| Crystal | System | Method | Remark | Result |
|---|---|---|---|---|
| Si(100)-(2×1):Cl with one Cl per dimer atom | etch step (*Si)2(*SiCl)Si• + CF4(g) → (*Si)2(*SiCl)SiF + CF3(g) (the dangling bond taking F from CF4), 1.18 nm² cell | HSE06-D3(BJ)//r2SCAN+rVV10 with a CCSD(T) cluster correction | not checked against measurements | ΔE_ads prior to reaction (< 0 when bound) -0.12 eV; reaction energy from separated reactants to separated products -0.15 eV; energy of the adsorbed products relative to the separated reactants -0.28 eV; desorption energy of the gas-phase product 0.13 eV |
| hydroxylated α-cristobalite SiO2(101) with 4.9 single silanols per nm² | reaction Hf-O-H* + ZnEt2 → Hf-O-ZnEt* + C2H6 (next cycle's ligand exchange; following O-H* + HfCl4 → O-HfCl3* + HCl and then O-HfCl3* + H2O → O-HfCl2(OH)* + HCl and then O-HfCl2(OH)* + H2O → O-HfCl(OH)2* + HCl and then O-HfCl(OH)2* + H2O → O-Hf(OH)3* + HCl; the grafted Hf is bonded to one O and one OH of the surface), 1.63 nm² cell | RPBE//r2SCAN+rVV10 | not checked against measurements | adsorption energy of the reactant before it reacts (negative values mean binding) 0.53 eV; reaction energy from separated reactants to separated products -0.98 eV; best-site reaction energy including product desorption, from separated reactants to separated products (best of the sites found) -0.78 eV; reaction energy ΔE, separated reactants → adsorbed products (before desorption) -0.67 eV; product desorption energy -0.31 eV |
| otherwise clean GaN(10-10) | reaction H2(g) + CH3* → H* + CH4(g) (exchange with a surface group; the molecule's H atom bonds to the surface group's C atom, and the rest of the molecule stays on the surface) at a surface Ga atom, a neighbouring N bears H, 1.32 nm² cell | rev-vdW-DF2//r2SCAN+rVV10 | not checked against measurements | adsorption energy of the reactant before it reacts (negative values mean binding) -0.11 eV; reaction energy from separated reactants to separated products 0.37 eV; reaction energy ΔE, separated reactants → adsorbed products (before desorption) 0.13 eV; product desorption energy 0.24 eV |
| 4H-SiC(000-1), with one H on each top C atom | etch step (*Si)3CH + H2O(g) → (*Si)3C(OH) + H2(g) (H2O replacing H), 0.98 nm² cell | rev-vdW-DF2//r2SCAN+rVV10 | not checked against measurements; on the hexagonally stacked one of this polytype's two terraces | ΔE_ads prior to reaction (< 0 when bound) -0.14 eV; reaction energy from separated reactants to separated products 1.28 eV; energy of the adsorbed products relative to the separated reactants 1.22 eV; desorption energy of the gas-phase product 0.06 eV |
| amorphous Si3N4 surface bearing 4.3 fluorine atoms and 4.3 NH groups per square nanometer | etch step (*N)3SiF + H2O(g) → (*N)2SiF(OH) + *NH (H2O breaking the Si-N back bond), at the Si that starts bonded to F at 1.58, N at 1.73, N at 1.77 and N at 1.80 Å, whose 1.80 Å bond breaks, 1.16 nm² cell | HSE06-D3(BJ)//r2SCAN+rVV10 | not checked against measurements; one patch of a glass that a learned potential made; one site of one small amorphous model; the surface is metastable, as it has a lower form | ΔE_ads prior to reaction (< 0 when bound) -0.61 eV |
| SnF4(001) slab | ligand transfer F* + SiHCl(CH3)2 → Cl* + SiHF(CH3)2, which hands Cl to a top Sn atom (originally bonded to 6 F), 1.65 nm² cell | rev-vdW-DF2//r2SCAN+rVV10 | not checked against measurements | ΔE_ads before reaction (negative if bound) -0.62 eV; reaction energy from the separated reactants to the separated products -0.69 eV; reaction energy before product desorption, relative to the separated reactants -1.10 eV; E_des of the gaseous product 0.40 eV |
| otherwise hydrogen-covered, 2×1-reconstructed (001) surface of silicon | reaction SnCl2(g) → SnCl2* (addition to dangling bonds; the Sn atom bridges the two sites) at the two atoms of one dimer (bare Ge and bare Ge), 2.36 nm² cell | rev-vdW-DF2//r2SCAN+rVV10 | not checked against measurements; one of the step's bonds has already formed | ΔE_ads of the pre-reaction complex (negative when bound) -1.15 eV |
| clean Si(001)-(2×1) with a subsurface Ga atom under the reaction site | reaction PH3(g) → PH2* + H* (dissociative adsorption) at the two atoms of one dimer (bare Si and bare Si), 2.36 nm² cell | rev-vdW-DF2//r2SCAN+rVV10 | not checked against measurements; the adsorbed state is at another site | adsorption energy of the reactant before it reacts (negative values mean binding) -1.14 eV |